DFT results

Within r2SCAN meta-GGA, KCuMnSe₂S in Cmcm, orthorhombic is found to have a heat of formation of -0.80 eV/atom.

Within r²SCAN+rVV10, RbInIBr in P4/mmm, tetragonal is found to have an electron effective mass in the ab plane of 0.30 m₀ and a m_e*[001] of 0.94 m₀.

Within r2SCAN meta-GGA, intermetallic Zr₂Rh₂Ga₃ in C2/m, monoclinic is found to have a per-atom electron population of the occupied Ga(4p) states of 2.3 and an occupied Ga 4p band center relative to the Fermi level of -3.44 eV.

Within r2SCAN meta-GGA, the lanthanum iron iridium arsenide La₂FeIr₃As₄ in P4̄m2, tetragonal is found to have a minimum iridium–arsenic bond distance d_min of 2.46 Å, a minimum iron–arsenic bond distance d_min of 2.53 Å and a minimum lanthanum–arsenic bond distance d_min of 3.24 Å.

Within r2SCAN meta-GGA, the titanium gallium nitride Ti₂GaN in P6₃/mmc, hexagonal is found to have a mean atoms-in-molecules (AIM) charge on Ti of 1.45 e, a mean atoms-in-molecules (AIM) charge on Ga of -1.00 e and a mean atoms-in-molecules (AIM) charge on N of -1.90 e.

Within r²SCAN+rVV10, La₈CSe₄S₃ in R3̄m, rhombohedral is found to have a plasma energy of 2.62 eV, a √⟨v_F²⟩ of 3.87 ×10⁵ m/s, a ρλ of 30.5 ×10⁻¹⁶ Ω m², a lowest free-carrier plasma energy of 2.52 eV, a highest plasma frequency ω_p in any direction of 2.68 eV and a resistivity × MFP along the best axis of 29.9 ×10⁻¹⁶ Ω m².

the barium bismuth indium bromide BaBiInBr₆ in P3̄1c, trigonal was studied in r²SCAN+rVV10, where its average volume of barium atoms by Bader partitioning equals 29.1 Å^3, its average volume of bismuth atoms by Bader partitioning equals 22.0 Å^3, its average volume of indium atoms by Bader partitioning equals 31.6 Å^3 and its average volume of bromine atoms by Bader partitioning equals 43.2 Å^3.

Within r2SCAN meta-GGA, intermetallic WMo₃ in C2/m, monoclinic is found to have a bulk elastic modulus of 285 GPa.

Within r2SCAN meta-GGA, intermetallic CaY₃Ag₄ in P4/mmm, tetragonal (remark: metallic, and in good metals electrons carry most of the heat) is found to have a ratio of bulk modulus to shear modulus of 2.32, a longitudinal wave velocity of 3.89 km s⁻¹, a shear wave velocity of 2.03 km s⁻¹, a mean acoustic wave velocity of 2.28 km s⁻¹, a Debye temperature of 234 K and a lower limit of lattice thermal conductivity of 0.53 W m⁻¹ K⁻¹.

Within r²SCAN+rVV10, Cs2InBi2 in C2/m is found to have a volume per atom of 42.5 Å3/atom.

intermetallic ZrNb₁₄W in Cmmm, orthorhombic was studied in r2SCAN meta-GGA, where its real part ε_1 of the complex permittivity for 633 nm light equals -2.9 and its ε″(633 nm) equals 18.

Within r2SCAN meta-GGA, ScPdAg in Cmcm is found to have an average volume of scandium atoms by Bader partitioning of 11.0 Å^3, an average volume of palladium atoms by Bader partitioning of 19.5 Å^3 and an average volume of silver atoms by Bader partitioning of 22.4 Å^3.